First-principles data

compound  case  method  remark  log10 of the equilibrium fractional coverage by the intact molecule at 250 °C, ignoring reactions
amorphous SiO$_2$ surface with an OH density of 4.1 nm⁻²  dimethylbis(methylcyclopentadienyl)hafnium adsorbed on a full inhibitor layer of bis(dimethylamino)dimethylsilane (bound by SiMe2(NMe2)2 + H* → SiC4H12N* + C2H7N; 2.1 per nm²), less one molecule per cell,, 10 Pa gas pressure, 1.45 nm² cell  transition-state theory on rev-vdW-DF2//r²SCAN+rVV10  not checked against measurements; one patch of a glass that a learned potential made; the reference layer relaxed to a lower form; the slab has a lower form; with estimated vibrations  -7.7